First-principles data

reaction Mo((CH3)3CNH2)((CH3)3CN)(NH)* → Mo((CH3)3CN)(NH)* + (CH3)3CNH2* on Mo/N-terminated β-Mo2N(001)
functional: rev-vdW-DF2
Mo-N distance in the transition state (breaking bond): 3.16 Å
magnitude of the transition state's imaginary frequency (rigid slab): 83 cm-1
net Bader charge on the adsorbate in the transition state: -0.81 e
zero-point correction to the forward barrier: -0.10 eV